Calculated properties

Q: What does r2SCAN+rVV10 give for one Mo atom on free-standing graphene with a six-atom hole (one ring) whose 6 rim atoms are replaced by N (where it lands) (remark: the spin state depends on the k-mesh)?
A: The Hirshfeld moment of Mo is 3.52 μB and the net spin moment is 2.16 μB.